DFT results

Crystal  Space group  Method  Energy of formation [eV per atom]
TmLu₃Al₈  R3m, #160  r2SCAN meta-GGA  -0.55
Li₉In₂N₅  P1̄, #2  r2SCANh  -0.39
CsCa₃O  P4mm, #99  r2SCAN meta-GGA  -1.19
MgTi₂N  P3̄m1, #164  r2SCAN meta-GGA  -1.04
MoCrAl3Si  C2  r2SCAN meta-GGA  -0.22
KRu₄Ga₂Al₃  P4/nmm, #129  r2SCAN+rVV10  -0.44
Sc5Ta2N8  Immm  r2SCAN meta-GGA  -1.85
Ce3(PO4)4  P3221  r2SCAN meta-GGA  -2.90
K₂Au₃Si₄O₈  Pmmm, #47  r2SCAN meta-GGA  -2.13
Ba₁₅BiCu₈W₈O₄₈  P1, #1  r2SCAN+U  -2.43
Sn₃VMo₃SbO₁₆  Cmm2, #35  r2SCAN meta-GGA  -1.94
Rb₄Si₅O₁₂  P4̄, #81  r2SCAN+rVV10  -2.74